Simulation summary

- HfTaNb2Ni4Si8 in I4mm, AFM, alternating (110) planes: HSEsol density of states within about 0.4 eV of the Fermi level 0.334 states/eV per atom, largest spin moment on one atom 0.093 μB
- niobium disulfide in Pa-3: r²SCAN density of states within about 0.4 eV of the Fermi level 0.896 states/eV per atom